Calculated properties

TaNbC2 (space group R3m) | HSE06 hybrid DFT | formation energy -0.73 eV per atom
Zn₂CdHgSe₄ (space group I4̄2m) | SevenNet-0+D3(BJ) (machine-learned potential) | formation energy -0.51 eV per atom